| formula | space group | case | theory | remark | result |
|---|---|---|---|---|---|
| amorphous Ta2O5 with 4.7 OH per nm² | - | reaction [C4H9S]* + Ru(EtCp)2 → EtCp* + [C4H9S]Ru(EtCp) (Ru(EtCp)2 = bis(ethylcyclopentadienyl)ruthenium) at a full inhibitor layer of butanethiol (bound by BuSH + OH* → C4H9S* + H2O; 3.1 per nm²), 1.27 nm² cell, gas at 10 Pa | transition-state theory on rev-vdW-DF2//r2SCAN+rVV10 | not checked against measurements; from a constrained structure, not a true saddle; one patch of a glass that a learned potential made; the separated products may be too high; the slab has a lower form; with estimated vibrations | log10 of the net rate per site in s⁻¹, ignoring competing reactions (150 °C) -29.8; log10 of the net rate per site in s⁻¹, ignoring competing reactions (250 °C) -24.5; log10 of the net rate per site in s⁻¹, ignoring competing reactions (350 °C) -20.9 |
| gaseous ZnMe(OSiMe3)⁻ | - | doublet, anion of: methyl(trimethylsiloxo)zinc | ωB97X-D3(BJ) | the ion is at best metastable | zero-point energy 4.056 eV |
| O_N in an amorphous-HfO2 stack between TiN(001) electrodes carrying 5.2×10¹⁴ additional O per cm² | - | 4.3 Å inside the electrode from interface 1, at a site bonded to 6 Ti, 8.6×10¹³ per cm² | HSE06 | one site in one model; only its sign was checked against measurements | shift of the electron barrier (positive if the effective work function rises) -0.02 eV |
| gaseous InOBr | - | name: bromooxoindium | binary-encounter-Bethe (BEB) theory on Hartree-Fock orbitals with an ωB97M-V threshold | not checked against measurements | total electron-impact ionization cross section at 70 eV 9.57 Å²; total electron-impact ionization cross section at 100 eV 9.37 Å²; total electron-impact ionization cross section at 200 eV 7.64 Å²; total electron-impact ionization cross section at 500 eV 4.65 Å²; total electron-impact ionization cross section at 1000 eV 2.88 Å² |
| reaction Ru(C2H5)Cp(CO)2* → RuCp(CO)2* + C2H5* on Ru(0001) precovered with 3.1 C2H5 per nm² | - | 1.59 nm² cell | RPBE//rev-vdW-DF2 | the barrier may be too high, as the path starts above the reactants' lowest state; the reactant is unbound in this method, so this means little | activation barrier from the adsorbed reactant 0.91 eV |
| TiO2 in the rutile structure | - | (111) film strained 25% of the way to the lattice of RuO2, space group C2/m, the ideal rutile cell's axes a ≤ b | PBEsol on r2SCAN+rVV10 geometries | this method missed its lab check; its symmetry isn't settled | optical permittivity along a 7.41; optical permittivity along b 7.41; optical permittivity along c 8.81 |
| Mo in place of one Si atom 1.5 Å below the Si-terminated CoSi2(111) surface | - | - | r2SCAN+rVV10 on rescaled rev-vdW-DF2 geometries | the same calculation in rev-vdW-DF2 missed its lab check on pure metals; the thin clean slab is slightly more stable with its upper planes slid | substitution energy (Mo taken from solid Mo, Si returned to solid Si) 0.86 eV; segregation energy (from the like site 6.1 Å deep, negative if this site is favored) 0.21 eV |
| YAG (Y3Al5O12) | - | Zn_Y | HSE06 | a lower state may be missing; the host's gap may be too narrow; not checked against measurements | transition level above valence band (+2/+1) 0.45 eV; transition level below conduction band (+2/+1) 5.85 eV; transition level above valence band (+1/0) 0.73 eV; transition level below conduction band (+1/0) 5.57 eV; transition level above valence band (0/-1) 1.13 eV; transition level below conduction band (0/-1) 5.16 eV |
| tetragonal Co2 Hf1 Si2 | I4/mmm | (101) top surface, current in that plane and perpendicular to [010], single crystal with fully diffuse surfaces | r2SCAN + a Boltzmann size-effect model | not checked against measurements; its bulk resistivity comes from a calculation that missed its lab check | square-wire resistivity at 295 K (5 nm wide) 24.7 μΩ cm; square-wire resistivity at 295 K (10 nm wide) 16.5 μΩ cm; square-wire resistivity at 295 K (20 nm wide) 12.5 μΩ cm |
| ZrO2:Sc (Pca2₁, 6.25% cation-site substitution, 1.56% of O sites vacant for charge balance) | - | (111) film at +2% biaxial strain, one quasi-random Zr30Sc2O63 cell, uniform polarization reversal with the polar and spacer layers swapping roles | r2SCAN+rVV10 | not checked against measurements | switching barrier 18.0 meV per formula unit; energy of the reversed state relative to the start, with the dopants left in place 5.5 meV per formula unit; spontaneous polarization (half the charge switched along c) 42.6 μC/cm²; spontaneous polarization (normal to the film) 24.2 μC/cm² |
| gas-phase dissociative electron attachment e⁻ + GeCl3(OMe) → GeCl3 + OCH3⁻ | - | - | PBE0-D3(BJ)//ωB97X-D3(BJ) | not checked against measurements | thermochemical threshold energy at 0 K 2.02 eV |
| the reaction CH3CHCH* → CH3CCH* + H* on Mo(321) | - | - | optB88-vdW//rev-vdW-DF2 | the same calculation in rev-vdW-DF2 missed its lab check; no saddle was found on the path | energy of the proposed path's top above the adsorbed reactant 0.10 eV |
| a-InGaZnO (In:Ga:Zn = 5:1:6) | - | O atom (bonded to 2 In and 2 Zn; 2.77 Å from the defect) at interstitial H (charge +1; as a hydroxyl; nearest metals Zn at 2.6 Å, Zn at 2.6 Å, In at 2.6 Å, Zn at 2.8 Å and Zn at 2.8 Å) | HSE06 on r2SCAN geometries | such values missed their lab check; a learned potential made the glass; includes a lasting rearrangement of the glass | quadrupole coupling C_Q of ¹⁷O -2.10 MHz |
| Ga-doped wurtzite Al0.67Sc0.33N with Ga on 50% of cation sites | - | stress-free, one quasi-random Ga24Sc16Al8N48 cell, uniform polarization reversal through the layered hexagonal structure | HSE06 on r2SCAN+rVV10 geometries | - | theoretical band gap (at the transition state) 3.04 eV |
| Si | Fd-3m | coherent twin boundary on (111), under 3% compressive strain along the plane's normal, counting the work against that constant stress | r²SCAN | not checked against measurements | fault energy 32.8 mJ/m² |
| gaseous CoCp(C2H4)2⁻ | - | doublet, anion of: (cyclopentadienyl)bis(ethylene)cobalt | ωB97X-D3(BJ) | - | shortest Co-C distance (center to ligand) 2.050 Å; longest Co-C distance (center to ligand) 2.430 Å; C2H4-Co-C2H4 angle 105 degrees; smallest C2H4-Co-Cp angle 126 degrees; largest C2H4-Co-Cp angle 129 degrees |
| Cu in place of one Si atom 2.3 Å below the Mo/Si-terminated tetragonal MoSi2(110) surface | - | - | RPBE on rescaled rev-vdW-DF2 geometries | the same calculation in rev-vdW-DF2 missed its lab check on pure metals | substitution energy (Cu taken from solid Cu, Si returned to solid Si) 1.69 eV |
| Σ5 (001) twist grain boundary in CsCl-type NiAl | - | - | r²SCAN | not checked against measurements | grain boundary energy 1.198 J/m²; excess volume per area 0.28 Å |
| monoclinic Al1 Cu1 | C2/m | W_Al, the 2d Al site, cell with β = 125° | PBEsol | not checked against measurements | formation energy relative to that of W's most stable site (extreme Cu-rich limit, where a native defect costs no energy) 1.06 eV; formation energy relative to that of W's most stable site (extreme Al-rich limit, where a native defect costs no energy) 1.99 eV; formation energy relative to that of W's most stable site (chemical potentials midway between their two extremes) 1.52 eV |
| clean (-111) facet of m-ZrO2 | - | reaction Zr(CH3COO)* + CH3COOH(g) → Zr(CH3COO)2* + H* (on O) at a top Zr atom (originally bonded to 6 O), 1.33 nm² cell | rev-vdW-DF2//r2SCAN+rVV10 | not checked against measurements; a state may be metastable | reaction energy of the ligand's uptake -1.74 eV |
| monoclinic P21/c phase of HfO2 with 6.25 cat.% Y, a compensating O-vacancy site fraction of 1.56% and an uncompensated one of 1.56% | - | stress-free, one quasi-random Hf30Y2O62 cell | HSE06 | not checked against measurements | shortest edge of the pseudocubic cell 5.144 Å; middle edge of the pseudocubic cell 5.187 Å; longest edge of the pseudocubic cell 5.312 Å |
| reaction CoO(tmeda)* → Co(tmeda)* + O* on Co(0001) | - | tmeda: tetramethylethylenediamine | harmonic transition-state theory on optB88-vdW//rev-vdW-DF2 | the same calculation in rev-vdW-DF2 missed its lab check on barriers | log10 of the forward rate constant in s⁻¹ (200 °C) 11.6; log10 of the forward rate constant in s⁻¹ (300 °C) 11.8; log10 of the forward rate constant in s⁻¹ (400 °C) 11.9; log10 of the backward rate constant in s⁻¹ (300 °C, per site at unit coverages) 11.0 |
| monoclinic ZrO2 | P21/c | interstitial N, with the pure elements as reservoirs | r2SCAN with HSE06 band edges | a lower state may be missing; not checked against measurements | formation energy with Fermi level in mid gap 4.33 eV; most stable charge with Fermi level in mid gap -1 e |
| amorphous InGaZnO4 quenched at 270 K/ps | - | In atom (bonded to 5 O at 2.07 to 2.36 Å), defect-free, quenched sample 1 | HSE06 on r2SCAN geometries | such values missed their lab check, which had only other elements; a learned potential made the glass; the sign means little, as η is near 1 | quadrupole coupling C_Q of ¹¹⁵In -130 MHz |